Calculated properties

TASK gives a regular Si-Si bond with added S near the interface of SiO2 on Si(001) (model 2) (1.9 Å into the Si from interface 1) (remark: one site in one model; one charge is only metastable; the passivant doesn't stay bonded at the defect; the defect moves or rebonds away from this site; the same calculation in HSE06 missed its lab check) a defect level (+2/0) above E_V of silicon of -0.76 eV and a defect level (+1/0) above E_V of silicon of -0.95 eV.